DFT results

Formula, Method, Result
In0.4375Ga0.5625As0.25P0.75/GaAs on Al0.3125Ga0.6875As(001), HSE06 + SOC, conduction band offset of GaAs with respect to In₀.₄₃₇₅Ga₀.₅₆₂₅As₀.₂₅P₀.₇₅ -0.0565 eV; valence band offset of In₀.₄₃₇₅Ga₀.₅₆₂₅As₀.₂₅P₀.₇₅ with respect to GaAs -0.297 eV; calculated bandgap of In₀.₄₃₇₅Ga₀.₅₆₂₅As₀.₂₅P₀.₇₅ 1.65 eV; calculated bandgap of GaAs 1.29 eV
strontium fluoride (111) [Fm3̄m]/hafnium trisulfide (001) [P2₁/m] interface, r²SCAN+rVV10 with HSE06 band edges, valence band offset of SrF₂ with respect to HfS₃ -2.75 eV; conduction band offset of SrF₂ with respect to HfS₃ 4.38 eV